formula	symmetry	system	method	remark	result
Fr2KYCl6 (francium potassium yttrium chloride)	No. 225	-	HSE06	-	mean electron effective mass 0.39 electron masses
Cs3AuBr2 (cesium gold bromide)	No. 139	-	PET-MAD-S 1.6+D3(BJ) (machine-learned potential)	-	lowest optical phonon at the zone centre (negative if imaginary) 17.96 cm⁻¹
Co9CuPd2 intermetallic	No. 71	-	HSE12s	doubtful: the cell isn't fully relaxed	calculated band gap 0.0 eV
Li2NaZnF6 (lithium sodium zinc fluoride)	No. 225	-	rMS-RPBEl	-	volume 14 Å³ per atom
WSi	P213	-	HSE06	-	volume 14 Å³ per atom
NiSn intermetallic	No. 191	-	PBEsol	without LO-TO splitting	highest zone-center phonon frequency 256 cm⁻¹
ordered SrZn2Al0.5Ga0.5Ge	No. 38	-	HSE06	-	density of states within about 0.4 eV of the Fermi level 0.197 states/eV per atom; highest zone-centre vibration of the computed cell 322.3 cm⁻¹; energy of mixing from SrZn2GaGe and SrZn2AlGe in the I4mm structure 1.263 meV/atom
NaCa2PO	P4/mmm	-	PBEsol	-	mean electron effective mass 0.24 electron masses
Cd2Hg4SeS5	No. 8	-	PBEsol	-	shear modulus (Hill average) 15.66 GPa; Young's modulus (Hill average) 43.12 GPa; highest zone-centre vibration of the computed cell 285.2 cm⁻¹; energy of mixing from CdHg2S3 and CdHg2Se3 in the Cmc21 structure 3.871 meV/atom; Poisson's ratio (Hill average) 0.377; longitudinal speed of sound in a polycrystal 3.409 km/s
TiNb2C2 (titanium niobium carbide)	No. 71	-	HSE06	-	lowest optical phonon at the zone centre (negative if imaginary) 208.2 cm⁻¹
ordered GaAs0.75Sb0.25	No. 115	lattice parameters set to In4As3Sb values	r2SCAN	-	mean distance to the nearest neighbour 2.681 Å; mean distance from the Ga site to its 4 nearest neighbours 2.696 Å
SrZrF6 (strontium hexafluorozirconate)	No. 225	-	r2SCAN	-	volume 22 Å³ per atom
Y4ZnGe3 (yttrium zinc germanide)	No. 123	-	LDA (VWN)	-	calculated band gap 0.0 eV
Zr4AuCu intermetallic	No. 65	-	HSE06	-	density of states within about 0.2 eV of the Fermi level 0.456 states/eV per atom
Ba2MgCaSe4 (barium magnesium calcium selenide)	No. 10	-	PET-MAD-S 1.6+D3(BJ) (machine-learned potential)	-	volume 29 Å³ per atom
BaSr2Y intermetallic	No. 123	-	MACE-MPA-0 (machine-learned potential)	-	elastic constant C44 13.12 GPa; Poisson's ratio (Hill average) 0.321; longitudinal speed of sound in a polycrystal 2.763 km/s; transverse speed of sound in a polycrystal 1.420 km/s; elastic Debye temperature 129.2 K
ScPOTeSe2	No. 1	-	SevenNet-l3i5 (machine-learned potential)	-	formation energy -1.0 eV per atom
CdHg2S2Se	No. 160	-	PBEsol	-	volume 26 Å³ per atom
KICl	Cm	-	HISS	-	bulk modulus 8 GPa
MgCd2S3 (magnesium cadmium sulfide)	No. 156	+3.6% (0001) biaxial strain	PET-OMAD-S (machine-learned potential)	-	energy relative to the unstrained cell 17.91 meV/atom; mean in-plane stress, positive in tension 3.336 GPa
NiCuTe (nickel copper telluride)	No. 216	at 15 GPa	r2SCAN	without LO-TO splitting	highest zone-center phonon frequency 269 cm⁻¹
FrRb2TaO4 (francium rubidium tantalum oxide)	No. 121	-2% (001) biaxial strain	MN15-L	-	calculated band gap 3.3 eV
ordered Cd0.5Mg0.5S0.5Se0.5	No. 156	-	r2SCAN+D3(BJ)	-	lowest optical phonon at the zone centre (negative if imaginary) 26.31 cm⁻¹; mean electronic relative permittivity 4.782; long-wavelength refractive index (mean over directions) 2.187; birefringence (extraordinary less ordinary index) 0.017
Sn3Pb2Si3	Amm2	-	r2SCAN+SOC	-	formation energy 0.2 eV per atom
W6MoRh intermetallic	No. 65	-	PBEsol	-	formation energy 0.1 eV per atom
MgCdSn2P4	I-4	-	PET-OMat-S+D3(BJ) (machine-learned potential)	-	lowest optical phonon at the zone centre (negative if imaginary) 65.45 cm⁻¹
SrZn3 intermetallic	No. 166	-	BEEF-vdW	-	density of states within about 0.2 eV of the Fermi level 0.517 states/eV per atom; mean Fermi velocity 6.738 10⁵ m/s
AgCd2InSe2S2	No. 42	-	HSE06	-	calculated smallest direct gap 1.473 eV
HfTaZn intermetallic	No. 46	-	MACE-MPA-0 (machine-learned potential)	-	formation energy 0.0 eV per atom
Pb4Bi2O (lead bismuth oxide)	No. 139	-	vdW-DF-cx	-	density of states within about 0.2 eV of the Fermi level 0.233 states/eV per atom; shear modulus (Hill average) 11.20 GPa; Young's modulus (Hill average) 31.25 GPa; elastic constant C11 88.04 GPa; elastic constant C12 30.78 GPa; elastic constant C13 27.67 GPa
Ta2MoW3	Cmmm	-	SOGGA11	-	calculated band gap 0.0 eV
ordered HfSn0.5Ge0.5O4	No. 65	-	HSE06	-	calculated smallest direct gap 3.714 eV